Simulation summary

diamond cubic silicon (Fd-3m, #227), Tc(i) center, charge -1, spin 1, about Td symmetry, nucleus: Si with 4 Si at 2.35 to 2.38 Å and 1 Tc at 2.72 Å, 2.72 Å from the atom with the most spin, mean of 6 alike / r2SCAN on HSE06 geometries (remark: sensitive to the k-mesh; the isotropic part lacks core polarization) / ²⁹Si isotropic hf coupling (Axx + Ayy + Azz)/3 12.9 MHz / ²⁹Si dipolar hyperfine coupling T (A∥ = a_iso + 2T) -0.53 MHz